DFT results

When the reaction Mo(C6H6)(CO)3* + O* → Mo(cyclo[CCHCHCHCHCH])(CO)3* + OH* on Mo(110) precovered with 9.1 O per nm² (1.75 nm² cell) is calculated with harmonic transition-state theory on r2SCAN+rVV10//rev-vdW-DF2 (remark: the same calculation in rev-vdW-DF2 missed its lab check on clean surfaces' barriers; the barrier may be far too high, as the path may not begin at the reactant's lowest pose; may be too fast, as any rise to the separated fragments isn't counted), the log10 of the forward rate constant in s⁻¹ at 200 °C, per site at unit coverages is -16.9, the log10 of the forward rate constant in s⁻¹ at 300 °C, per site at unit coverages is -11.6 and the log10 of the forward rate constant in s⁻¹ at 400 °C, per site at unit coverages is -7.8.